DFT (r2SCAN) gives BeMgZn2S4 in P-42m a hole conductivity effective mass (directional harmonic mean) of 0.555 mₑ, a highest zone-center phonon frequency of the computed cell of 482.4 cm-1 and a mixing energy relative to BeZn₃S₄ and BeMg₃S₄ in the P4̄3m structure of 8.390 meV atom⁻¹.
DFT (PBEsol) gives YSc2Cu3O6 in C2/m (remark: doubtful: it relaxed to a cell whose proportions differ from the given one's by over 8%) a hole conductivity effective mass (directional harmonic mean) of 3.106 mₑ, a VRH shear modulus G of 42.83 GPa, a VRH Young's modulus of 116.7 GPa, a highest zone-center phonon frequency of the computed cell of 688.2 cm-1, a mixing energy relative to ScCuO₂ and YCuO₂ in the R3̄m structure of 11.46 meV atom⁻¹ and a polycrystalline Poisson's ratio ν (Hill average) of 0.362.
DFT (r2SCAN) predicts that FrRb2I2Br in Cm (remark: doubtful) has a hole conductivity effective mass (directional harmonic mean) of 1.789 mₑ.
DFT (PBEsol) predicts that KGaTe2 in I4/mcm has a hole conductivity effective mass (directional harmonic mean) of 0.555 mₑ, a VRH shear modulus G of 12.73 GPa, a VRH Young's modulus of 31.70 GPa, an elastic tensor component C11 of 34.45 GPa and an elastic tensor component C12 of 13.74 GPa.
HISS predicts that orthorhombic MgVO₃ in #63 has a hole conductivity effective mass (directional harmonic mean) of 4.026 mₑ, a VRH shear modulus G of 40.63 GPa, a VRH Young's modulus of 110.0 GPa, a largest local magnetic moment (spin contribution) of 0.782 Bohr magnetons, a polycrystalline Poisson's ratio ν (Hill average) of 0.354 and a longitudinal wave speed cL in a polycrystal of 7.758 km s⁻¹.
HISS predicts that monoclinic Ba₄Cu₂AsP in #10 (remark: doubtful) has a hole conductivity effective mass (directional harmonic mean) of 1.170 mₑ.
rev-vdW-DF2 predicts that tetragonal NaCd₂GaSe₄ in #121 has a hole conductivity effective mass (directional harmonic mean) of 0.283 mₑ.
HLE17 gives CuNCO in Cmcm a hole conductivity effective mass (directional harmonic mean) of 1.553 mₑ.
r2SCAN+D3(BJ) gives tetragonal AgCuAsO₄ in #82 a hole conductivity effective mass (directional harmonic mean) of 1.270 mₑ and a largest local magnetic moment (spin contribution) of 0.655 Bohr magnetons.
GFN1-xTB (tight binding) predicts that tetragonal Ag₂SeI₄ in #87 has a hole conductivity effective mass (directional harmonic mean) of 1.350 mₑ, a VRH shear modulus G of 6.86 GPa, a VRH Young's modulus of 17.41 GPa, an elastic tensor component C11 of 22.91 GPa and an elastic tensor component C12 of -0.41 GPa.
DFT (PBEsol) gives Ga4BAs3Sb2 in Cm (remark: doubtful: the gap is so narrow that the bands may be inverted) a hole conductivity effective mass (directional harmonic mean) of 0.069 mₑ.
DFT-LDA predicts that rhombohedral ZnCN₂ in #166 (remark: doubtful) has a hole conductivity effective mass (directional harmonic mean) of 0.840 mₑ.
DFT (PBEsol) predicts that trigonal Ba₂SrAs₂ in #164 (remark: doubtful: the gap is so narrow that the bands may be inverted) has a hole conductivity effective mass (directional harmonic mean) of 0.275 mₑ.
DFT (PBEsol) predicts that rhombohedral MgZnO₂ in #160 (biaxially strained by +2% in the (0001) plane) (remark: doubtful) has a hole conductivity effective mass (directional harmonic mean) of 0.668 mₑ.
DFT-LDA gives rhombohedral AuAlS₂ in #166 a hole conductivity effective mass (directional harmonic mean) of 0.596 mₑ, a VRH shear modulus G of 31.60 GPa, a VRH Young's modulus of 85.10 GPa, an elastic tensor component C11 of 120.3 GPa and an elastic tensor component C12 of 42.79 GPa.
vdW-DF3-opt1 predicts that tetragonal Li₇O₂Cl₃ in #139 (remark: doubtful) has a hole conductivity effective mass (directional harmonic mean) of 1.591 mₑ.
TASK predicts that monoclinic Cd₂Sn₂As₂PSb in #5 has a hole conductivity effective mass (directional harmonic mean) of 0.085 mₑ.
TASK predicts that rhombohedral MgCd₂ZnTe₄ in #160 has a hole conductivity effective mass (directional harmonic mean) of 0.359 mₑ.
DFT (PBEsol) predicts that rhombohedral Ga₂Sc₃N₅ in #160 has a hole conductivity effective mass (directional harmonic mean) of 0.793 mₑ.
DFT (PBEsol) predicts that monoclinic InAl₄SbP₄ in #8 has a hole conductivity effective mass (directional harmonic mean) of 0.329 mₑ, a VRH shear modulus G of 38.63 GPa, a VRH Young's modulus of 98.83 GPa, a highest zone-center phonon frequency of the computed cell of 435.4 cm-1, a mixing energy relative to InAl₄Sb₅ and InAl₄P₅ in the Cm structure of 34.31 meV atom⁻¹ and a polycrystalline Poisson's ratio ν (Hill average) of 0.279.
r2SCAN+D4 predicts that trigonal InGa₃Al₂P₆ in #156 has a hole conductivity effective mass (directional harmonic mean) of 0.375 mₑ.
DFT (r2SCAN) gives orthorhombic PbCd₃Se₂Te₂ in #38 a hole conductivity effective mass (directional harmonic mean) of 0.687 mₑ.
r2SCAN+D3(BJ)-ATM predicts that PoTeCl2 in C2/m (remark: doubtful) has a hole conductivity effective mass (directional harmonic mean) of 0.524 mₑ.
DFT (PBEsol) predicts that monoclinic Cd₂Si₂P₃Bi in #5 has a hole conductivity effective mass (directional harmonic mean) of 0.142 mₑ, a VRH shear modulus G of 30.63 GPa, a VRH Young's modulus of 79.83 GPa, a polycrystalline Poisson's ratio ν (Hill average) of 0.303 and a longitudinal wave speed cL in a polycrystal of 4.574 km s⁻¹.
DFT (r2SCAN) predicts that ScAuS2 in P3m1 has a hole conductivity effective mass (directional harmonic mean) of 0.441 mₑ.
mBJ gives tetragonal KAg₂PSe₄ in #121 a hole conductivity effective mass (directional harmonic mean) of 0.575 mₑ.
revTPSS gives cubic AgBaIrH₆ in #216 a hole conductivity effective mass (directional harmonic mean) of 1.227 mₑ.
DFT (PBEsol) predicts that MgZnGeO4 in Imma has a hole conductivity effective mass (directional harmonic mean) of 0.865 mₑ, a VRH shear modulus G of 80.66 GPa, a VRH Young's modulus of 207.8 GPa, a polycrystalline Poisson's ratio ν (Hill average) of 0.288 and a longitudinal wave speed cL in a polycrystal of 7.224 km s⁻¹.
DFT (r2SCAN) predicts that trigonal HfTiSn₂C₄ in #156 has a hole conductivity effective mass (directional harmonic mean) of 0.491 mₑ.
DFT (r2SCAN) gives trigonal Be₂CdZnS₄ in #156 a hole conductivity effective mass (directional harmonic mean) of 0.651 mₑ.
DFT (PBEsol) predicts that BeZnGe2N4 in I-4 has a hole conductivity effective mass (directional harmonic mean) of 0.496 mₑ, a VRH shear modulus G of 117.5 GPa, a VRH Young's modulus of 292.3 GPa, an elastic tensor component C11 of 282.2 GPa and an elastic tensor component C12 of 136.3 GPa.
DFT (PBEsol) predicts that Ba2HFCl2 in P-4m2 (remark: doubtful) has a hole conductivity effective mass (directional harmonic mean) of 3.027 mₑ.